Q: What does HSE06+D3 give for wurtzite mercury telluride?
A: The calculated VBM–CBM gap is 0.09 eV.
When HgTe (F-43m) is measured, the band gap is 0.0 eV (300 K).

Task: estimate the DFT-r2SCAN result for tetragonal YIrSi3 (space group I4mm).
Answer: K0 139 GPa

Task: estimate the r2SCAN+U, at the ground state's structure result for Gd2B4O9 (space group P-1).
Answer: estimated depth of the Ce³⁺ 5d level below the conduction band edge 0.58 eV

Q: What does DFT-r2SCAN give for the (001) surface of monoclinic BaPbOTe (space group C2/m)?
A: The r²SCAN adsorption energy E_ads of molecularly adsorbed H2 is -0.07 eV.

Q: What does r2SCANh give for trigonal LiAg17In9Al9O36 (space group P3m1)?
A: The calculated electronic band gap Eg with SOC included is 2.01 eV, the density is 6.71 g/cm3 and the decomposition energy (negative if stable) is 114 meV atom⁻¹.

Task: estimate the a search for surface states (r2SCAN) result for orthorhombic ZnSiN2 (space group Pna21) (remark: may differ on a face or cut of like energy).
Answer: calculated band gap narrowing due to unoccupied surface states 0.58 eV, calculated in-gap extent of occupied surface states above the bulk VBM 0.77 eV and calculated energy range of the band gap covered by surface states 1.34 eV

Q: What does the Wannier-Mott model (on r2SCAN's masses and permittivity) give for defect chalcopyrite zinc gallium telluride (remark: by the Wannier-Mott model)?
A: The calculated electron–hole binding energy counted in the optical gap E_opt is 0.02 eV.

Q: What does DFT-r2SCAN give for hexagonal ReMnIr6 (space group P-6m2)?
A: The majority-minus-minority spin polarisation of the current is 0.00 %, the min. plasma freq. over all directions is 4.14 eV, the plasma frequency maximized over polarization directions is 4.17 eV, the product of bulk resistivity and electron mean free path is 11.6 10⁻¹⁶ Ω m², the ρλ along the best axis is 10.3 10⁻¹⁶ Ω m² and the (ρλ)_max (worst axis) is 12.4 10⁻¹⁶ Ω m².